r2SCAN ΔSCF on HSE06 geometries run on amorphous Al2O3 on an amorphous In3GaZn2O8 substrate, Ga atom (bonded to 4 O at 1.78 to 1.92 Å; 2.6 Å from the defect's centre; 0.9 Å into the amorphous In3GaZn2O8 from the interface) at an O vacancy with added H (charge +3; 0.9 Å into the amorphous In3GaZn2O8 from the interface) in a stack (remark: atoms' shifts narrowly missed their lab check; one small model of the interface; includes a wider rearrangement of the stack; atoms move off their sites; the passivant doesn't stay bonded at the defect) finished: EB(Ga 2p, with defect) − EB(Ga 2p, same atom without defect) = 0.98 eV
RPBE//r2SCAN+rVV10 run on a-SiO2 with 4.1 F/nm², etch step (*O)2SiF2 + CF3(g) → (*O)SiF2• + *OCF3 (CF3• breaking the Si-O back bond, from the O side; once the site has reacted with 1 HF), at a site where one Si atom starts bonded to F at 1.56, F at 1.57, O at 1.60, O at 1.60 Å, 1.45 nm² cell (remark: r2SCAN+rVV10 missed its lab check on barriers; one patch of a glass that a learned potential made; one site of one small amorphous model; semilocal DFT tends to lower or remove radicals' barriers; the surface is metastable, as it has a lower form) finished: reaction barrier with respect to the adsorbed reactant = 3.68 eV, backward reaction barrier = 2.32 eV, maximum energy climb along the reaction path, from any state to a later one = 3.94 eV
DFT (PBEsol) run on hydroxyl-covered (0001) face of alpha-Al2O3 with 15.3 bridged OH groups/nm², band of the O-H stretch of hydrogen-bonded OH bonded to two Al (one mode per cell) at the reacting site before the step Ru(dmbd)(CO)3 → Ru(dmbd)(CO)2* + CO (dmbd = 2,3-dimethylbutadiene), 1.4 nm² cell finished: mean length of the bonds involved in the stretch = 0.989 Å
DFT (r2SCAN) run on chlorine-on-oxygen substitutional defect in amorphous indium-gallium-zinc oxide (In:Ga:Zn molar ratio of 1:3:2), at an O site originally bonded to Ga at 1.85 Å, In at 2.09 Å, In at 2.09 Å (remark: a learned potential made the glass; not checked against measurements; one site in one model) finished: Fermi level, counted upwards from the conduction band minimum, at which the ion takes two electrons and parts into a neutral O vacancy and a distant ion (charge +1) = 0.43 eV
DFT (r2SCAN) run on a-InGaZnO4, Zn atom (neighbours O at 1.94, 2.00 and 2.00 Å; H at 1.61 Å; nearest metal Ga at 2.81 Å; 1.61 Å from the defect) at an O vacancy with one H 2.2 Å away (charge -1; as H on metal; the missing O was bonded to 1 In, 1 Ga and 1 Zn; the metals nearest to the vacant site are In at 1.6 Å, Ga at 1.7 Å, Zn at 2.5 Å, Zn at 2.7 Å and Ga at 3.7 Å) (remark: not checked against measurements; a learned potential made the glass; metals trap two of the electrons, and in HSE06 such forms are almost never as stable as charge +1; without the cell's charged background, about 0.2 eV higher per unit of positive charge; with the core hole its sign may differ) finished: initial-state ΔBE(Zn 1s) vs. the Zn mean in the defect-free film = 0.67 eV, defect-induced initial-state shift in the Zn 1s binding energy of the same atom = 0.23 eV
PBEsol on r2SCAN geometries run on Zr-for-Ru substitution in amorphous Ru80P20, mean over sites (remark: the same calculation in r2SCAN missed its lab check; a learned potential made the glass; other atoms move most in some hops; some hops end in hardly any well; only 2 sites gave a value; sites were chosen for an easy hop of the host's atom) finished: vacancy-hop activation energy relative to Ru self-diffusion (migration barrier difference minus binding energy) = -1.09 eV
DFT (r2SCAN) run on amorphous indium gallium zinc oxide with an atomic ratio of In:Ga:Zn = 3:1:1, H atom (of a hydroxyl; nearest O at 0.975 and 2.01 Å; its O has In at 2.10 Å (which has 5 O), Zn at 2.24 Å (4 O), In at 2.28 Å (6 O)) at interstitial H (charge -1; as a hydroxyl; nearest metals Ga at 2.5 Å, In at 2.6 Å, In at 2.7 Å, Zn at 2.8 Å and In at 2.8 Å) (remark: such values missed their lab check, which had only other elements; a learned potential made the glass; it may ionize in a larger cell; metals trap two of the electrons, and in HSE06 such forms are almost never as stable as charge +1) finished: ²H QCC (C_Q) = 0.261 MHz, ηQ = 0.01
r2SCAN+rVV10 run on a shorted capacitor of polar (Pca21) Hf0.5Zr0.5O2 (001) between RuAl(110) electrodes, 8 cation planes thick, ordered alloy, CsCl-type RuAl strained to fit the film, abrupt single-domain model, polarization counted from cubic fluorite, with 1/2 N added for each outermost cation at its top interface, polarized away from the top interface, planes counted from the interface that the polarization points away from (remark: not checked against measurements) finished: local density of states at the Fermi energy in cation plane 1 = 0.048 per eV per cation, local density of states at the Fermi energy in cation plane 2 = 0.0033 per eV per cation, local density of states at the Fermi energy in cation plane 3 = 0.00020 per eV per cation, local density of states at the Fermi energy in cation plane 4 = 1.6e-05 per eV per cation, local density of states at the Fermi energy in cation plane 5 = 3.2e-05 per eV per cation, local density of states at the Fermi energy in cation plane 6 = 0.00038 per eV per cation
HSE06+D3(BJ)//r2SCAN+rVV10 run on single Cl adatom on one-layer MoSe2 (remark: not checked against measurements) finished: energy change on adsorbing an isolated atom on the surface (negative if bound) = -0.988 eV
rev-vdW-DF2 run on cyclo[CCHCHCH(O)CHCH](ads) + O(ads) → cyclo[CCCHCH(O)CHCH](ads) + OH(ads) on Ir(100) (remark: not checked against measurements) finished: energy change of the surface reaction, each species adsorbed on its own = -0.05 eV
DFT (r2SCAN) run on Co in P63/mmc, in shear on (11-22) along [-1-123], other stresses relaxed (remark: the same calculation in PBEsol missed its lab check; the functionals may not fail in the same way; this functional wrongly puts hcp cobalt above fcc, which may make its peak early) finished: ideal shear strength (first maximum of the true stress) = 7.10 GPa
LAK on r2SCAN geometries run on amorphous In-Ga oxide (In:Ga = 1:5), O atom (bonded to 4 Ga; 3.81 Å from the defect) at interstitial H (charge +1; as a hydroxyl; nearest metals Ga at 2.4 Å, Ga at 2.5 Å, Ga at 2.6 Å, Ga at 3.0 Å and Ga at 3.4 Å) (remark: such values missed their lab check; a learned potential made the glass) finished: ¹⁷O QCC (C_Q) = 2.43 MHz
ωB97M-V/SMD//B3LYP-D4 run on the third intermediate in the aqueous cleavage of the Ge-O bond of Ge(OH)3-OH by H2O2 (keeping its O-O bond), 3 further explicit waters, etchant at 1 mol/L, associative path; at this point: adduct finished: Wiberg bond index of the Ge–O bond to the leaving group = 0.37, IAO net charge q(Ge) of the central atom = 1.73 e, q_IAO(leaving O) = -0.70 e
transition-state theory on r2SCAN+rVV10 with PBEsol's prefactor run on one adsorbed tantalum atom at a step with a triangular microfacet (B type) on the (0001) surface of ruthenium (remark: this method missed its lab check on barriers; the program warned about an electronic state; the slab's magnetism may be an artefact; the prefactor is assumed, and may be tenfold off) finished: step-down rate per path via exchange with a step-edge atom at 25 °C = 18000 s⁻¹, step-down rate per path via exchange with a step-edge atom at 100 °C = 770000 s⁻¹, step-down rate per path via exchange with a step-edge atom at 250 °C = 5.4e+07 s⁻¹, step-down rate per path via exchange with a step-edge atom at 400 °C = 5.7e+08 s⁻¹
DFT (r2SCAN) run on amorphous Ga-Zn-O with Ga:Zn = 1:1, H atom (of a hydroxyl; nearest O at 0.983 and 1.90 Å; its O has Ga at 1.98 Å (which has 5 O), Zn at 2.08 Å (5 O), Zn at 2.25 Å (5 O)) at interstitial H (charge +1; as a hydroxyl; nearest metals Zn at 2.5 Å, Ga at 2.5 Å, Zn at 2.5 Å, Zn at 2.6 Å and Ga at 2.8 Å) (remark: such values missed their lab check, which had only other elements; a learned potential made the glass; includes a lasting rearrangement of the glass) finished: ²H QCC (C_Q) = 0.241 MHz, ηQ = 0.03
B2GP-PLYP-D3(BJ)//ωB97X-D3(BJ) run on gas-phase dissociative ionization e⁻ + Sn(NMe2)2 → Sn(NMe2) + NMe2⁺ (rearranged) + 2 e⁻ (remark: not checked against measurements) finished: reaction threshold energy from thermochemistry at 0 K = 8.30 eV
PBEsol ΔSCF on r2SCAN+rVV10 geometries run on bare Mo(110) surface, C atom (in C10H9Ni; bonded to H and 2 C, and to Mo of the surface; one of 3 alike) of reacted NiCp2 (split into C10H9Ni (on Mo) and H (on Mo)), coverage 0.89 per nm² (remark: not checked against measurements; other products may be lower) finished: EB(C 1s) + Φ(adsorbate-free surface) − EB(C 1s of C bonded to 4 H in gas-phase CH4) = -2.11 eV
r2SCAN on r2SCAN+rVV10 geometries run on HfAl2O5 (amorphous), one Ne atom, at one cell's lowest site, centred 2.37 Å from the nearest atom of the undisturbed glass, closest contact Ne to O 2.45 Å (remark: not checked against measurements; a learned potential made the glass) finished: energy of solution from the gas phase (negative if energetically favourable) = 0.63 eV
PBEsol on r2SCAN geometries run on Zr on W's site in amorphous W4N, mean over sites (remark: not checked against measurements; a learned potential made the glass) finished: substitutional defect formation energy (bulk Zr and bulk W reservoirs) = -0.17 eV
transition-state theory on HSE06-D3(BJ)//r2SCAN+rVV10 run on LaF3(0001), ligand transfer F* + Al(CH3)3 → CH3* + AlF(CH3)2, which hands CH3 to a top La atom (originally bonded to 9 F; already with 1 CH3 in place of as many F), 1.33 nm² cell (remark: r2SCAN+rVV10 missed its lab check on barriers; a higher saddle may lie on the way; a lower path may exist; the products lie above the transition state) finished: base-10 logarithm of the forward rate per unoccupied site in s⁻¹, from the gas at 1 Torr, 350 °C = -2.6, log10 of the surface reaction rate constant in s⁻¹ at 150 °C, from the adsorbed state = -7.0, log10 of the surface reaction rate constant in s⁻¹ at 250 °C, from the adsorbed state = -3.2, log10 of the surface reaction rate constant in s⁻¹ at 350 °C, from the adsorbed state = -0.6
DFT (r2SCAN) run on •N≡Ga3 dangling bond with an added F, near the interface of SiO2 on polar-face GaN, 1.1 Å into the GaN from interface 2, the N face, (000-1), of GaN against SiO2 (remark: one site in one model; the site was built around H, so may be tight; a lower structure may be missing; the passivant doesn't stay bonded at the defect; the defect moves or rebonds away from this site; not checked against measurements) finished: defect passivation energy with a reservoir of F2 molecules and a mid-gap Fermi level in GaN (negative for an exothermic reaction) = -1.38 eV, passivation energy using HF, liberating 1/2 H2, negative when exothermic, with EF at gap centre of GaN = 1.43 eV
optB86b-vdW run on bilayer of H-WSeTe (Te-W-Se from the bottom) on H-WSeTe (Se-W-Te from the bottom) in AbA BaB stacking, sites lettered from the bottom, anions in capitals (remark: not checked against measurements) finished: valence band edge Ev relative to the vacuum above the top surface = -5.375 eV, CB edge position vs. top vacuum level = -4.239 eV
HISS + one-dimensional multiphonon theory with HSE06 coupling run on AlN (aluminum nitride), P-for-Al substitution, net spin 1 μB at charge -1 and 0 μB at charge -2 (remark: one charge is never the lowest (negative U); such values missed their lab check badly, and real capture can be far faster) finished: σn(T = 300 K) for direct multiphonon capture of an electron at a defect of charge -1 = 3e-18 cm²
transition-state theory with Eckart tunneling on PBE0-D3(BJ)//ωB97X-D3(BJ) run on gas-phase insertion Pt(CH3)3Cp + SiF2 → Pt(SiF2CH3)(CH3)2Cp (remark: the same calculation in ωB97M-V missed its lab check on rates; spin-contaminated; may be far slower at low pressure) finished: log10 rate constant (cm3 molecule-1 s-1, 100 °C, high-P limit) = -23.9, log10 rate constant (cm3 molecule-1 s-1, 200 °C, high-P limit) = -22.0, log10 rate constant (cm3 molecule-1 s-1, 300 °C, high-P limit) = -20.7, log10 rate constant (cm3 molecule-1 s-1, 400 °C, high-P limit) = -19.8
harmonic transition-state theory on rev-vdW-DF2 run on the reaction SiH2I2* → SiHI2* + H* on Co/Si-terminated CoSi(100) precovered with 5.1 I per nm², 1.17 nm² cell (remark: this method missed its lab check on clean surfaces' barriers; the layer rearranges into a higher form than its reference, and a lower one may exist; the search may have missed a lower arrangement of the layer) finished: log10 of the reverse rate coefficient in s⁻¹ per surface site at 300 °C, for unit coverages of the reacting species = 11.4
transition-state theory on RPBE//r2SCAN+rVV10 run on CuCl(110), ligand transfer Cl* + HCOOH → HCOO* + HCl, which hands HCOO to a top Cu atom (originally bonded to 3 Cl), 1.60 nm² cell (remark: r2SCAN+rVV10 missed its lab check on barriers; a lower path may exist; the whole slab distorted, so it may not be the real surface) finished: base-10 logarithm of the forward rate per unoccupied site in s⁻¹, from the gas at 1 Torr, 150 °C = -15.0, base-10 logarithm of the forward rate per unoccupied site in s⁻¹, from the gas at 1 Torr, 250 °C = -11.9, base-10 logarithm of the forward rate per unoccupied site in s⁻¹, from the gas at 1 Torr, 350 °C = -9.8
ωB97X-D3(BJ) run on the gas-phase ligand exchange AlH(CH3)Cl + AlH3 → AlH2Cl + AlH2(CH3) finished: r_Al–H (new bond in product 1) = 1.57 Å, Mayer bond order of the first product's new aluminum–hydrogen bond = 0.95, net atomic charge of Al in the first product by Hirshfeld partitioning = 0.52 e, newly formed Al–C bond distance in product 2 = 1.95 Å, MBO of the newly formed Al–C bond in product 2 = 1.07, Hirshfeld atomic charge of Al in the second reaction product = 0.52 e
DD-PBE0 on HSE06 geometries run on monoclinic hafnia, complex formed by a W-for-Hf substitution and an Y-for-Hf substitution, charge -1, spin 1, about C1 symmetry, nucleus: O with 1 W at 1.99 Å, 1 Hf at 2.03 Å and 1 Y at 2.29 Å, 1.99 Å from the atom with the most spin finished: ¹⁷O Fermi contact term = 0.11 MHz, ¹⁷O dipolar hyperfine coupling T (A∥ = a_iso + 2T) = -2.63 MHz, nuclear quadrupole coupling constant of ¹⁷O = -2.79 MHz, net spin within the atom's Voronoi cell = 0.065 electrons
DFT (PBEsol) run on cubic Ni (nickel) in Fm-3m, cubic, B step (close-packed, with a triangular microfacet) on the (111) surface, unreconstructed, one layer high, from the vicinal (221) surface with terraces 7.1 Å wide, for the Ni atom with 11 neighbours within 2.94 Å finished: displacement u⊥ from the bulk lattice site (normal to the vicinal plane, positive outwards) = 0.03 Å, mean bond strain with respect to the bulk crystal = -0.3 %, centroid of the occupied d-projected DOS with respect to EF = -2.02 eV, magnetic moment on the atom = 0.62 μ_B
DFT (PBEsol) run on cubic W (tungsten) in Im-3m, cubic, step along [010] on the (100) surface, unreconstructed, one layer high, from the vicinal (701) surface with terraces 11.1 Å wide, for the W atom with 11 neighbours within 3.28 Å finished: displacement u⊥ from the bulk lattice site (normal to the vicinal plane, positive outwards) = 0.02 Å, mean bond strain with respect to the bulk crystal = -0.9 %, centroid of the occupied d-projected DOS with respect to EF = -2.54 eV
DFT (r2SCAN) run on amorphous In-Ga-O with In:Ga = 2:1, O atom (bonded to 3 In; 3.43 Å from the defect) at an O vacancy with one H 4.1 Å away (charge -1; as H on metal; the missing O was bonded to 1 In and 2 Ga; the metals nearest to the vacant site are In at 1.6 Å, In at 1.6 Å, In at 2.9 Å, In at 3.2 Å and Ga at 3.5 Å) (remark: such values missed their lab check; a learned potential made the glass; metals trap two of the electrons, and in HSE06 such forms are almost never as stable as charge +1; the sign means little, as η is near 1) finished: ¹⁷O QCC (C_Q) = -4.24 MHz, ηQ = 0.95
DFT (r2SCAN) run on amorphous In-Zn-O with In:Zn = 1:1, Zn atom (bonded to 4 O at 1.90 to 2.06 Å), defect-free, quenched sample 5 (remark: such values missed their lab check; a learned potential made the glass) finished: ⁶⁷Zn quadrupole coupling C_Q (eQV_zz/h) = -23.3 MHz, ηQ = 0.55